With PBEsol+U, we obtain for BaMoO6P (space group No. 149) (remark: not the ground state) a net spin moment of 0.11 μ_B/atom.

With LDA (VWN), we obtain for zeta′-Au<sub>5</sub>Sn (at 5 GPa) an electronic DOS in a window of about ±0.2 eV centered on the Fermi energy of 0.275 states/eV per atom.

With AM05, we obtain for NiPtCuAl (space group Pmmm) (on the lattice of AgPtCuAl) a net spin moment of 0.00 μ_B/atom.

Calculations on Lu2YAlO6 (space group R-3) with PET-MAD-S 1.6+D3(BJ) (machine-learned potential) yield a cell volume per atom of 12.2 Å³ per atom.